First-principles data

Crystal, Symmetry, System, Theory, Remark, Result
monoclinic vanadium tetraphosphide, #15, (100) plane strained biaxially by -2.4%, r2SCAN, -, lowest zone-center optical phonon frequency (negative if imaginary) 164.8 cm-1
Ba2Sr2Ti2Te7Se, P1, at 4 GPa, PBEsol, -, lowest zone-center optical phonon frequency (negative if imaginary) 29.54 cm-1
monoclinic Sr5SeS3Te, #8, -, HSE06, -, calculated bandgap energy 3.03 eV
monoclinic SnCuScS3, #11, -, PET-OMAD-S (machine-learned potential), -, mean atomic volume 18.8 Å^3/atom
cubic AlCo2Mn, #225, -, PBEsol, -, mean atomic volume 11.1 Å^3/atom
hexagonal MoAlSiN, #186, -, PBEsol, -, mean atomic volume 11.9 Å^3/atom
tetragonal Li2NaRbS2, #99, -, r2SCAN, -, mean atomic volume 21.9 Å^3/atom
orthorhombic Al3Mo2, #43, -, LDA, doubtful: it includes the strain energy of another functional's geometry, formation enthalpy -0.11 eV atom⁻¹
trigonal ZnBaOSe, #156, -, r2SCAN, -, calculated bandgap energy 2.43 eV
trigonal WSiGe, #153, -, HSE06, -, bulk modulus B 222 GPa
L10 PtNi, #123, -, r2SCAN, without LO-TO splitting, highest Γ-point phonon frequency 236 cm-1
Hf2TiSiO8, I-4m2, -, r2SCAN, -, lattice parameter a 6.675 angstrom; length of lattice vector c 6.174 angstrom; density 6.772 g/cm^3; mean distance to the closest neighbouring atom 1.778 angstrom; minimum first-shell distance around Ti 1.787 angstrom; longest center-to-vertex distance in the Ti coordination polyhedron 1.787 angstrom
tetragonal Na2KCsS2, #99, -, PET-OMAD-S+D3(BJ) (machine-learned potential), -, elastic stiffness c44 9.48 GPa; Voigt-Reuss-Hill Poisson ratio ν_VRH 0.307; polycrystalline P-wave velocity 3.833 km/s; S-wave velocity of the polycrystalline material 2.024 km/s; Debye temperature ΘD from the average sound velocity 227.6 K
triclinic TaRbSI3Cl, #1, -, PBEsol, doubtful, directional harmonic mean hole mass ⟨1/mh*⟩⁻¹ 1.370 m0
monoclinic Mg2Ba3As4, #12, -, SCAN, doubtful: it includes the strain energy of another functional's geometry, formation enthalpy -1.16 eV atom⁻¹
tetragonal Zn2ZrY, #123, -, PBEsol, -, Debye temperature ΘD from the average sound velocity 294.0 K
trigonal WZr4HfN6, #156, -, PBEsol, -, mean atomic volume 11.4 Å^3/atom
orthorhombic Ir4TiHf3, #44, -, PET-OMat-S (machine-learned potential), -, arithmetic mean of the Voigt and Reuss shear moduli 45.54 GPa; E_Hill 126.6 GPa; highest Γ-point phonon frequency of the simulation cell 226.8 cm-1; mixing enthalpy with respect to Cmmm TiIr and Cmmm HfIr 19.68 meV atom⁻¹; Voigt-Reuss-Hill Poisson ratio ν_VRH 0.390; polycrystalline P-wave velocity 3.911 km/s
Sr2SiO4, I4/mmm, -, AM05, -, mean atomic volume 12.0 Å^3/atom
TaSi2, Cmcm, -, HSE06, without LO-TO splitting, highest Γ-point phonon frequency 446 cm-1
rhombohedral Mg2STe, #160, -, r2SCAN, -, mean atomic volume 27.8 Å^3/atom
orthorhombic CdSr2O3, #71, -, PBEsol, -, Debye temperature ΘD from the average sound velocity 371.4 K
monoclinic Be2Li3NaS4, #8, -, r2SCAN, -, mean atomic volume 15.8 Å^3/atom
trigonal Cd2CaAs2, #164, -, LDA, -, calculated minimum direct band gap 0.286 eV